Relaxed structures from a DFT study of Sn on Mo's site at the ⟨100⟩ edge dislocation in Mo (Im-3m)

They can include metastable forms and reference structures, such as a clean host or a free molecule. Learned potentials proposed many of the starting structures, and made any amorphous part.

The defect in the dipole's cell (Mo587Sn), relaxed in PBEsol with the first 384 atoms held:
588
Lattice="33.1361 0 0 0.0801 30.9729 2.2131 0 0 8.8525" pbc="T T T"
Mo 2.434 0.115 2.214
Mo 5.752 0.269 2.214
Mo 12.323 0.321 2.215
Mo 9.05 0.395 2.215
Mo 0.67 2.172 2.214
Mo 3.99 2.324 2.214
Mo 14.122 2.3 2.215
Mo 7.349 2.524 2.214
Mo 10.694 2.629 2.215
Mo 15.973 4.303 2.215
Mo 32.056 4.253 2.214
Mo 2.166 4.386 2.214
Mo 5.458 4.538 2.214
Mo 12.685 4.525 2.216
Mo 8.857 4.796 2.215
Mo 24.039 6.228 2.215
Mo 20.884 6.273 2.215
Mo 27.196 6.273 2.215
Mo 17.724 6.394 2.215
Mo 30.359 6.372 2.214
Mo 0.39 6.494 2.215
Mo 3.573 6.622 2.215
Mo 11.289 6.626 2.218
Mo 14.548 6.554 2.215
Mo 6.757 6.777 2.215
Mo 19.416 8.543 2.215
Mo 22.511 8.459 2.215
Mo 25.614 8.457 2.215
Mo 28.721 8.528 2.214
Mo 31.82 8.642 2.214
Mo 16.344 8.687 2.215
Mo 1.76 8.773 2.214
Mo 13.34 8.846 2.216
Mo 4.787 8.926 2.214
Mo 7.712 9.121 2.216
Mo 10.466 9.086 2.216
Mo 21.018 10.728 2.215
Mo 24.078 10.677 2.214
Mo 27.144 10.715 2.214
Mo 30.202 10.817 2.214
Mo 17.98 10.856 2.215
Mo 0.104 10.951 2.214
Mo 14.979 11.032 2.215
Mo 3.113 11.105 2.214
Mo 12.019 11.245 2.215
Mo 6.087 11.284 2.215
Mo 9.059 11.44 2.216
Mo 22.566 12.93 2.214
Mo 25.606 12.921 2.214
Mo 19.54 13.039 2.215
Mo 28.644 13.005 2.214
Mo 31.664 13.139 2.214
Mo 16.539 13.212 2.215
Mo 1.531 13.295 2.214
Mo 13.554 13.409 2.215
Mo 4.524 13.46 2.214
Mo 7.526 13.598 2.215
Mo 10.556 13.59 2.215
Mo 24.084 15.144 2.214
Mo 21.055 15.217 2.214
Mo 27.115 15.193 2.214
Mo 30.127 15.33 2.214
Mo 18.055 15.391 2.215
Mo 33.128 15.487 2.214
Mo 2.993 15.645 2.214
Mo 15.066 15.583 2.214
Mo 6.005 15.781 2.215
Mo 9.036 15.83 2.215
Mo 12.066 15.757 2.214
Mo 31.589 17.68 2.214
Mo 1.456 17.835 2.215
Mo 16.581 17.763 2.214
Mo 13.58 17.935 2.214
Mo 4.477 17.969 2.215
Mo 10.555 18.044 2.214
Mo 7.514 18.054 2.215
Mo 2.918 20.157 2.215
Mo 12.102 20.246 2.214
Mo 5.977 20.26 2.215
Mo 9.043 20.297 2.214
Mo 1.3 22.333 2.214
Mo 4.4 22.446 2.214
Mo 13.705 22.431 2.213
Mo 7.506 22.517 2.214
Mo 10.61 22.515 2.213
Mo 2.761 24.602 2.214
Mo 5.925 24.702 2.214
Mo 9.081 24.747 2.214
Mo 12.236 24.702 2.214
Mo 4.29 26.847 2.214
Mo 7.504 26.938 2.214
Mo 10.705 26.945 2.214
Mo 2.599 28.945 2.214
Mo 5.874 29.08 2.214
Mo 12.366 29.101 2.214
Mo 9.124 29.161 2.214
Mo 0.778 0.038 4.427
Mo 4.091 0.192 4.427
Mo 13.983 0.196 4.428
Mo 7.407 0.346 4.428
Mo 10.68 0.395 4.428
Mo 2.322 2.247 4.427
Mo 15.801 2.174 4.428
Mo 5.661 2.414 4.427
Mo 12.339 2.514 4.428
Mo 9 2.595 4.428
Mo 17.583 4.215 4.428
Mo 30.44 4.188 4.428
Mo 0.538 4.319 4.428
Mo 14.342 4.405 4.428
Mo 3.791 4.456 4.427
Mo 7.144 4.661 4.428
Mo 10.455 4.899 4.429
Mo 22.459 6.238 4.428
Mo 25.615 6.241 4.428
Mo 19.301 6.326 4.428
Mo 28.774 6.317 4.427
Mo 31.938 6.432 4.428
Mo 16.128 6.475 4.428
Mo 1.97 6.557 4.427
Mo 12.932 6.615 4.43
Mo 5.148 6.69 4.428
Mo 8.415 6.878 4.427
Mo 24.06 8.447 4.428
Mo 20.96 8.493 4.428
Mo 27.167 8.486 4.428
Mo 17.872 8.609 4.428
Mo 30.271 8.582 4.427
Mo 0.225 8.705 4.427
Mo 3.281 8.844 4.428
Mo 14.824 8.769 4.429
Mo 11.86 8.926 4.429
Mo 6.259 9.002 4.428
Mo 9.098 9.301 4.43
Mo 22.546 10.692 4.428
Mo 25.611 10.685 4.427
Mo 19.496 10.786 4.428
Mo 28.675 10.76 4.427
Mo 16.474 10.94 4.428
Mo 31.725 10.88 4.427
Mo 1.613 11.026 4.427
Mo 13.495 11.123 4.428
Mo 4.602 11.191 4.428
Mo 7.555 11.398 4.428
Mo 10.557 11.389 4.429
Mo 24.086 12.912 4.427
Mo 21.05 12.973 4.428
Mo 27.127 12.953 4.427
Mo 18.036 13.118 4.428
Mo 30.156 13.068 4.427
Mo 0.031 13.216 4.427
Mo 15.046 13.31 4.428
Mo 3.028 13.378 4.427
Mo 6.022 13.54 4.428
Mo 12.062 13.508 4.428
Mo 9.043 13.622 4.428
Mo 22.567 15.163 4.427
Mo 25.603 15.153 4.427
Mo 19.554 15.298 4.428
Mo 28.623 15.259 4.427
Mo 31.628 15.407 4.428
Mo 16.56 15.487 4.427
Mo 1.492 15.567 4.427
Mo 4.498 15.715 4.428
Mo 13.567 15.676 4.427
Mo 7.518 15.821 4.428
Mo 10.553 15.811 4.428
Mo 33.089 17.759 4.428
Mo 2.965 17.906 4.428
Mo 15.084 17.856 4.427
Mo 5.994 18.022 4.428
Mo 12.071 18.002 4.427
Mo 9.035 18.062 4.428
Mo 1.396 20.094 4.428
Mo 4.446 20.214 4.428
Mo 13.624 20.189 4.427
Mo 7.51 20.289 4.427
Mo 10.575 20.283 4.427
Mo 2.85 22.392 4.428
Mo 5.954 22.488 4.427
Mo 9.06 22.527 4.427
Mo 12.161 22.481 4.427
Mo 4.346 24.657 4.427
Mo 7.506 24.734 4.427
Mo 10.661 24.736 4.427
Mo 2.68 26.786 4.427
Mo 5.898 26.898 4.427
Mo 12.31 26.905 4.427
Mo 9.107 26.956 4.427
Mo 4.24 29.016 4.427
Mo 7.503 29.132 4.427
Mo 10.745 29.151 4.428
Mo 2.434 0.115 6.641
Mo 5.753 0.269 6.64
Mo 12.323 0.321 6.641
Mo 9.05 0.395 6.641
Mo 0.67 2.172 6.641
Mo 3.99 2.324 6.64
Mo 14.122 2.3 6.641
Mo 7.349 2.524 6.641
Mo 10.694 2.629 6.641
Mo 15.973 4.303 6.641
Mo 32.056 4.253 6.641
Mo 2.166 4.386 6.641
Mo 5.458 4.538 6.64
Mo 12.685 4.525 6.642
Mo 8.857 4.797 6.641
Mo 24.039 6.228 6.641
Mo 20.884 6.273 6.641
Mo 27.196 6.273 6.641
Mo 17.724 6.394 6.641
Mo 30.359 6.372 6.64
Mo 0.39 6.494 6.641
Mo 3.573 6.622 6.641
Mo 11.289 6.626 6.643
Mo 14.548 6.554 6.642
Mo 6.757 6.777 6.641
Mo 19.416 8.543 6.641
Mo 22.511 8.459 6.641
Mo 25.614 8.457 6.641
Mo 28.721 8.528 6.641
Mo 31.82 8.642 6.64
Mo 16.344 8.687 6.642
Mo 1.76 8.773 6.64
Mo 13.34 8.846 6.643
Mo 4.787 8.926 6.641
Mo 7.712 9.121 6.642
Mo 10.466 9.086 6.643
Mo 21.018 10.728 6.641
Mo 24.078 10.677 6.641
Mo 27.144 10.715 6.64
Mo 30.202 10.817 6.64
Mo 17.98 10.856 6.641
Mo 0.104 10.951 6.64
Mo 14.979 11.032 6.641
Mo 3.113 11.105 6.64
Mo 12.019 11.245 6.641
Mo 6.087 11.284 6.641
Mo 9.059 11.44 6.642
Mo 22.566 12.93 6.641
Mo 25.606 12.921 6.64
Mo 19.54 13.039 6.641
Mo 28.644 13.005 6.64
Mo 31.664 13.139 6.64
Mo 16.539 13.212 6.641
Mo 1.531 13.295 6.64
Mo 13.554 13.409 6.641
Mo 4.524 13.46 6.64
Mo 7.526 13.598 6.641
Mo 10.556 13.59 6.641
Mo 24.084 15.144 6.64
Mo 21.055 15.217 6.64
Mo 27.115 15.193 6.64
Mo 30.127 15.33 6.64
Mo 18.055 15.391 6.641
Mo 33.128 15.487 6.64
Mo 2.993 15.645 6.641
Mo 15.066 15.583 6.64
Mo 6.005 15.781 6.641
Mo 9.036 15.83 6.641
Mo 12.066 15.757 6.641
Mo 31.589 17.68 6.641
Mo 1.456 17.835 6.641
Mo 16.581 17.763 6.64
Mo 13.58 17.935 6.64
Mo 4.477 17.969 6.641
Mo 10.555 18.044 6.64
Mo 7.514 18.054 6.641
Mo 2.918 20.157 6.641
Mo 12.102 20.246 6.64
Mo 5.977 20.26 6.641
Mo 9.043 20.297 6.64
Mo 1.3 22.333 6.641
Mo 4.4 22.446 6.641
Mo 13.705 22.431 6.64
Mo 7.506 22.517 6.64
Mo 10.61 22.515 6.64
Mo 2.761 24.602 6.641
Mo 5.925 24.702 6.64
Mo 9.081 24.747 6.64
Mo 12.236 24.702 6.64
Mo 4.29 26.847 6.64
Mo 7.504 26.938 6.64
Mo 10.705 26.945 6.64
Mo 2.599 28.945 6.64
Mo 5.874 29.08 6.64
Mo 12.366 29.101 6.641
Mo 9.124 29.161 6.64
Mo 0.778 0.038 8.854
Mo 4.091 0.192 8.854
Mo 13.983 0.196 8.854
Mo 7.407 0.346 8.854
Mo 10.68 0.395 8.855
Mo 2.322 2.247 8.854
Mo 15.801 2.174 8.855
Mo 5.661 2.414 8.854
Mo 12.339 2.514 8.855
Mo 9 2.595 8.855
Mo 17.583 4.215 8.854
Mo 30.44 4.188 8.854
Mo 0.538 4.319 8.854
Mo 14.341 4.405 8.855
Mo 3.791 4.456 8.854
Mo 7.144 4.661 8.855
Mo 10.456 4.897 8.856
Mo 22.459 6.238 8.855
Mo 25.615 6.241 8.855
Mo 19.301 6.326 8.855
Mo 28.774 6.317 8.854
Mo 31.938 6.432 8.855
Mo 16.128 6.475 8.855
Mo 1.97 6.557 8.854
Mo 12.932 6.615 8.857
Mo 5.148 6.69 8.855
Mo 8.415 6.878 8.854
Mo 24.06 8.447 8.855
Mo 20.96 8.493 8.855
Mo 27.167 8.486 8.854
Mo 17.872 8.609 8.855
Mo 30.271 8.582 8.854
Mo 0.225 8.705 8.854
Mo 3.281 8.844 8.854
Mo 14.824 8.769 8.856
Mo 11.86 8.926 8.856
Mo 6.259 9.002 8.855
Mo 9.098 9.301 8.856
Mo 22.546 10.692 8.854
Mo 25.611 10.685 8.854
Mo 19.496 10.786 8.855
Mo 28.675 10.76 8.854
Mo 16.474 10.94 8.855
Mo 31.725 10.88 8.854
Mo 1.613 11.026 8.854
Mo 13.495 11.123 8.855
Mo 4.602 11.192 8.854
Mo 7.555 11.398 8.854
Mo 10.557 11.389 8.855
Mo 24.086 12.912 8.854
Mo 21.05 12.973 8.854
Mo 27.127 12.953 8.854
Mo 18.036 13.118 8.855
Mo 30.156 13.068 8.854
Mo 0.031 13.216 8.854
Mo 15.046 13.31 8.855
Mo 3.028 13.378 8.854
Mo 6.022 13.54 8.855
Mo 12.062 13.508 8.855
Mo 9.043 13.622 8.855
Mo 22.567 15.163 8.854
Mo 25.603 15.153 8.854
Mo 19.554 15.298 8.854
Mo 28.623 15.259 8.854
Mo 31.628 15.407 8.854
Mo 16.56 15.487 8.854
Mo 1.492 15.567 8.854
Mo 4.498 15.715 8.855
Mo 13.567 15.676 8.854
Mo 7.518 15.821 8.855
Mo 10.553 15.811 8.854
Mo 33.089 17.759 8.855
Mo 2.965 17.906 8.854
Mo 15.084 17.856 8.854
Mo 5.994 18.022 8.855
Mo 12.071 18.002 8.854
Mo 9.035 18.062 8.854
Mo 1.396 20.094 8.855
Mo 4.446 20.214 8.854
Mo 13.624 20.189 8.854
Mo 7.51 20.289 8.854
Mo 10.575 20.283 8.854
Mo 2.85 22.392 8.854
Mo 5.954 22.488 8.854
Mo 9.06 22.527 8.854
Mo 12.161 22.481 8.854
Mo 4.346 24.657 8.854
Mo 7.506 24.734 8.854
Mo 10.661 24.736 8.853
Mo 2.68 26.786 8.854
Mo 5.898 26.898 8.854
Mo 12.31 26.905 8.854
Mo 9.107 26.956 8.854
Mo 4.24 29.016 8.854
Mo 7.503 29.132 8.854
Mo 10.745 29.151 8.854
Mo 15.671 0.064 2.215
Mo 24.003 1.8 2.216
Mo 20.759 1.89 2.211
Mo 27.242 1.878 2.215
Mo 30.516 2.029 2.215
Mo 17.469 2.071 2.216
Mo 22.422 4.029 2.214
Mo 25.619 4.028 2.213
Mo 19.207 4.142 2.216
Mo 28.828 4.126 2.216
Mo 22.571 17.385 2.214
Mo 25.595 17.385 2.214
Mo 28.594 17.519 2.215
Mo 19.567 17.555 2.214
Mo 24.067 19.554 2.213
Mo 21.099 19.704 2.214
Mo 27.031 19.71 2.214
Mo 18.136 19.926 2.213
Mo 30.007 19.865 2.215
Mo 33.018 20.021 2.215
Mo 15.135 20.114 2.214
Mo 22.637 21.852 2.213
Mo 25.406 21.908 2.213
Mo 19.763 22.1 2.212
Mo 28.34 22.057 2.214
Mo 31.364 22.197 2.215
Mo 16.764 22.279 2.213
Mo 21.7 24.231 2.213
Mo 26.436 24.209 2.215
Mo 29.587 24.34 2.215
Mo 18.529 24.397 2.213
Mo 32.743 24.477 2.215
Mo 15.384 24.58 2.213
Sn 24.07 26.003 2.211
Mo 20.399 26.435 2.213
Mo 27.756 26.443 2.215
Mo 30.972 26.586 2.215
Mo 1.071 26.721 2.214
Mo 17.153 26.667 2.214
Mo 13.915 26.842 2.214
Mo 22.316 28.428 2.214
Mo 25.803 28.425 2.214
Mo 18.975 28.689 2.213
Mo 29.171 28.657 2.215
Mo 32.46 28.806 2.215
Mo 15.65 28.912 2.214
Mo 24.072 30.552 2.214
Mo 20.777 30.691 2.214
Mo 27.366 30.686 2.215
Mo 17.436 30.923 2.214
Mo 30.687 30.866 2.215
Mo 22.386 1.825 4.428
Mo 25.616 1.82 4.427
Mo 19.117 1.975 4.427
Mo 28.875 1.953 4.428
Mo 32.159 2.101 4.428
Mo 24.018 4.014 4.428
Mo 20.816 4.073 4.428
Mo 27.218 4.068 4.428
Mo 24.082 17.36 4.427
Mo 27.096 17.441 4.426
Mo 21.063 17.46 4.426
Mo 30.091 17.596 4.429
Mo 18.074 17.655 4.428
Mo 22.575 19.588 4.426
Mo 25.564 19.604 4.425
Mo 19.622 19.829 4.426
Mo 28.518 19.788 4.426
Mo 31.507 19.947 4.428
Mo 16.642 20.028 4.427
Mo 24.028 21.734 4.424
Mo 21.247 21.99 4.435
Mo 26.867 21.99 4.429
Mo 29.846 22.124 4.428
Mo 18.28 22.184 4.428
Mo 32.9 22.266 4.428
Mo 15.24 22.363 4.427
Mo 20.139 24.299 4.418
Mo 28.011 24.286 4.429
Mo 31.168 24.413 4.43
Mo 1.189 24.54 4.427
Mo 16.981 24.495 4.428
Mo 13.816 24.648 4.427
Mo 22.153 26.23 4.444
Mo 29.382 26.518 4.427
Mo 18.79 26.559 4.428
Mo 32.603 26.655 4.428
Mo 15.532 26.76 4.428
Mo 24.059 28.292 4.411
Mo 20.679 28.538 4.429
Mo 27.499 28.556 4.435
Mo 30.818 28.733 4.428
Mo 17.319 28.803 4.428
Mo 0.966 28.876 4.427
Mo 14.002 29.014 4.428
Mo 22.438 30.592 4.429
Mo 25.705 30.583 4.437
Mo 19.118 30.806 4.429
Mo 29.026 30.779 4.429
Mo 32.346 30.941 4.428
Mo 24.702 24.194 4.537
Mo 26.106 26.338 4.461
Mo 15.671 0.065 6.641
Mo 24.003 1.8 6.639
Mo 20.759 1.89 6.643
Mo 27.242 1.878 6.641
Mo 30.517 2.029 6.64
Mo 17.469 2.07 6.64
Mo 22.422 4.029 6.642
Mo 25.619 4.028 6.642
Mo 19.207 4.142 6.64
Mo 28.828 4.126 6.64
Mo 22.571 17.385 6.64
Mo 25.595 17.385 6.64
Mo 28.593 17.518 6.641
Mo 19.567 17.556 6.64
Mo 24.072 19.554 6.64
Mo 21.1 19.702 6.64
Mo 27.033 19.703 6.64
Mo 18.137 19.928 6.64
Mo 30.006 19.867 6.641
Mo 33.017 20.021 6.641
Mo 15.136 20.115 6.64
Mo 22.66 21.848 6.639
Mo 25.416 21.906 6.64
Mo 19.77 22.1 6.639
Mo 28.343 22.053 6.64
Mo 31.366 22.196 6.641
Mo 16.765 22.281 6.639
Mo 21.772 24.205 6.636
Mo 26.37 24.238 6.64
Mo 29.578 24.345 6.641
Mo 18.554 24.408 6.64
Mo 32.743 24.478 6.64
Mo 15.39 24.58 6.639
Mo 23.819 26.01 6.642
Mo 20.466 26.424 6.639
Mo 27.746 26.444 6.641
Mo 30.975 26.589 6.641
Mo 1.073 26.721 6.64
Mo 17.159 26.667 6.64
Mo 13.917 26.842 6.64
Mo 22.372 28.408 6.64
Mo 25.687 28.367 6.641
Mo 19 28.679 6.639
Mo 29.161 28.655 6.641
Mo 32.46 28.806 6.641
Mo 15.652 28.91 6.64
Mo 24.066 30.533 6.641
Mo 20.785 30.694 6.64
Mo 27.349 30.678 6.641
Mo 17.437 30.917 6.64
Mo 30.687 30.864 6.641
Mo 24.704 24.195 8.734
Mo 21.247 21.99 8.843
Mo 18.281 22.183 8.85
Mo 22.15 26.23 8.834
Mo 26.11 26.338 8.823
Mo 27.5 28.556 8.848
Mo 25.705 30.583 8.845
Mo 22.386 1.822 8.853
Mo 25.617 1.814 8.854
Mo 19.113 1.979 8.853
Mo 28.878 1.957 8.854
Mo 32.161 2.101 8.854
Mo 24.019 4.013 8.854
Mo 20.816 4.075 8.854
Mo 27.22 4.069 8.854
Mo 24.082 17.36 8.853
Mo 27.096 17.441 8.854
Mo 21.063 17.46 8.854
Mo 30.091 17.596 8.853
Mo 18.074 17.655 8.853
Mo 22.576 19.589 8.854
Mo 25.564 19.604 8.855
Mo 19.622 19.829 8.853
Mo 28.518 19.788 8.855
Mo 31.508 19.947 8.854
Mo 16.642 20.028 8.853
Mo 24.028 21.735 8.854
Mo 26.867 21.99 8.852
Mo 29.846 22.123 8.854
Mo 32.9 22.266 8.854
Mo 15.24 22.363 8.852
Mo 20.139 24.3 8.857
Mo 28.012 24.286 8.852
Mo 31.168 24.413 8.852
Mo 1.188 24.54 8.853
Mo 16.981 24.495 8.852
Mo 13.815 24.648 8.853
Mo 29.382 26.518 8.855
Mo 18.789 26.56 8.851
Mo 32.602 26.656 8.853
Mo 15.532 26.76 8.852
Mo 24.059 28.291 8.87
Mo 20.679 28.538 8.85
Mo 30.818 28.733 8.854
Mo 17.318 28.803 8.852
Mo 0.966 28.876 8.853
Mo 14.002 29.014 8.854
Mo 22.438 30.591 8.852
Mo 19.118 30.806 8.851
Mo 29.026 30.779 8.853
Mo 32.346 30.941 8.854
